Computed values

Compound  Case  Functional  Result
cyclo[CH(O)CHCHCH$_2$CHCH]* + O* → cyclo[CH(O)CHCHCHCHCH]* + OH* on Rh(100)  -  rev-vdW-DF2  d$_{TS}$(C-H), breaking bond 1.33 Å; r(H···O) of the newly forming bond in the transition structure 1.21 Å; magnitude of the imaginary frequency at the transition state in the rigid-slab approximation 1196 cm^-1; Bader charge on the adsorbate in the transition state (net) -1.10 e; zero-point energy correction to the forward activation energy -0.12 eV
dissociation of adsorbed C$_2$H$_2$ into adsorbed CHC and H on Ir(100)  -  rev-vdW-DF2  d$_{TS}$(C-H), breaking bond 1.47 Å; magnitude of the imaginary frequency at the transition state in the rigid-slab approximation 826 cm^-1; Bader charge on the adsorbate in the transition state (net) -0.38 e; zero-point energy correction to the forward activation energy -0.15 eV
reaction Ru(C6H6)(chd)* + O* → Ru(cyclo[CCHCHCHCHCH])(chd)* + OH* on Ru(10-11)  chd: 1,3-cyclohexadiene  rev-vdW-DF2  d$_{TS}$(C-H), breaking bond 1.53 Å; r(H···O) of the newly forming bond in the transition structure 1.15 Å; magnitude of the imaginary frequency at the transition state in the rigid-slab approximation 1054 cm^-1; Bader charge on the adsorbate in the transition state (net) -0.85 e; zero-point energy correction to the forward activation energy -0.16 eV
the reaction Ni(CH2CHCH2)2* → Ni(CH2CHCH2)(CH2CHCH)* + H* on Ni/Si-terminated NiSi(010) (axes b < a < c)  -  rev-vdW-DF2  d$_{TS}$(C-H), breaking bond 1.51 Å; magnitude of the imaginary frequency at the transition state in the rigid-slab approximation 1049 cm^-1; Bader charge on the adsorbate in the transition state (net) -1.67 e; zero-point energy correction to the forward activation energy -0.17 eV